First-principles data

According to SevenNet-l3i5 (machine-learned potential), Ti$_{2}$Ag$_{2}$ZnF$_{14}$ (#12) has a minimum optical phonon frequency ω$_{min}$ at the Γ point (imaginary modes negative) of 45.12 cm^-1.
According to SevenNet-0 (machine-learned potential), Hf3CrAl2C2 (P3m1) has a minimum optical phonon frequency ω$_{min}$ at the Γ point (imaginary modes negative) of 47.15 cm^-1.
At the HSE level, Sc$_{2}$NiCu$_{2}$ (#139) shows a minimum optical phonon frequency ω$_{min}$ at the Γ point (imaginary modes negative) of 118.8 cm^-1.
According to PET-OMat-S (machine-learned potential), Sn$_{2}$Pb$_{6}$Se$_{6}$TeS (#44) has a minimum optical phonon frequency ω$_{min}$ at the Γ point (imaginary modes negative) of -32.93 cm^-1.